a single Nb adatom on Mo(211)
functional: transition-state theory on RPBE with r2SCAN+rVV10's prefactor
remark: the same calculation in r2SCAN+rVV10 missed its lab check on barriers; the prefactor is assumed, and may be tenfold off
rate constant kex(25 °C) per path for exchange with a surface atom: 8.7e-08 s⁻¹
rate constant kex(100 °C) per path for exchange with a surface atom: 0.00072 s⁻¹
rate constant kex(250 °C) per path for exchange with a surface atom: 21 s⁻¹
rate constant kex(400 °C) per path for exchange with a surface atom: 6200 s⁻¹

a single Cu adatom on Al(111) with Zn in a quarter of its top layer
functional: transition-state theory on r2SCAN+rVV10
remark: not checked against measurements; the added element's arrangement is assumed; the prefactor is assumed, and may be tenfold off
rate constant kex(25 °C) per path for exchange with a surface atom: 6.2e+10 s⁻¹
rate constant kex(100 °C) per path for exchange with a surface atom: 1.3e+11 s⁻¹

single Ir atom adsorbed on Au(111)
functional: transition-state theory on RPBE with r2SCAN+rVV10's prefactor
remark: the same calculation in r2SCAN+rVV10 missed its lab check on barriers; functionals disagree on its spin; the prefactor is assumed, and may be tenfold off
rate constant kex(25 °C) per path for exchange with a surface atom: 160000 s⁻¹
rate constant kex(100 °C) per path for exchange with a surface atom: 4.5e+06 s⁻¹
rate constant kex(250 °C) per path for exchange with a surface atom: 1.9e+08 s⁻¹
rate constant kex(400 °C) per path for exchange with a surface atom: 1.5e+09 s⁻¹